With PBEsol with its own U and V, we obtain for MnNiLa$_{2}$O$_{6}$ (#225) a coupling between nearest neighbours by PBEsol with its own U and V (positive if antiferromagnetic) of -22.64 meV.